Calculated properties

ordered InTe₀.₃₇₅Se₀.₃₇₅S₀.₂₅ (space group Pm), under biaxial strain of +2% in the (001) plane / r2SCAN+D3(BJ) / unit-cell parameter a 7.222 Å / cell parameter along the b axis 4.186 Å / length of lattice vector c 16.88 Å / mass per unit volume 5.215 g cm⁻³ / average nearest-neighbor distance 2.681 Å / smallest first-neighbour distance of selenium 2.685 Å
NiMo (space group P4/mmm) / DFT-r2SCAN / unit-cell parameter a 2.622 Å / length of lattice vector c 3.761 Å / mass per unit volume 9.929 g cm⁻³ / average nearest-neighbor distance 2.622 Å / smallest first-neighbour distance of nickel 2.622 Å / maximum first-shell bond length around nickel 2.641 Å
Ta₂LuYO₈ (space group P2), pressure: 4.5 GPa / DFT-PBEsol / unit-cell parameter a 5.032 Å / cell parameter along the b axis 5.298 Å / length of lattice vector c 5.208 Å / mass per unit volume 9.068 g cm⁻³ / average nearest-neighbor distance 1.964 Å / smallest first-neighbour distance of oxygen 1.869 Å
Ni2Pt2GeSi3 (space group Pm) / DFT-PBE / unit-cell parameter a 5.443 Å / cell parameter along the b axis 3.541 Å / length of lattice vector c 5.928 Å / mass per unit volume 9.657 g cm⁻³ / average nearest-neighbor distance 2.379 Å / conventional-cell β 90.21 deg
BiAuNF (space group P3m1) / PBE+D3(BJ) / unit-cell parameter a 3.538 Å / length of lattice vector c 6.906 Å / mass per unit volume 9.734 g cm⁻³ / average nearest-neighbor distance 2.266 Å
SnSSe, isolated sheet / DFT-PBEsol / unit-cell parameter a 3.727 Å / cell parameter along the b axis 19.33 Å / average nearest-neighbor distance 2.617 Å / out-of-plane distance between the outermost atoms 3.259 Å
ordered Hf₀.₅Ti₀.₅Si₂ (space group Amm2), -1.2% axial strain in the [100] direction / DFT-PBEsol / unit-cell parameter a 3.556 Å / cell parameter along the b axis 3.598 Å / length of lattice vector c 13.93 Å / mass per unit volume 6.314 g cm⁻³ / average nearest-neighbor distance 2.511 Å / smallest first-neighbour distance of silicon 2.391 Å
Ni₃Ru₃MoTi (space group P4mm) / DFT-r2SCAN / unit-cell parameter a 3.728 Å / length of lattice vector c 7.415 Å / mass per unit volume 10.04 g cm⁻³ / average nearest-neighbor distance 2.562 Å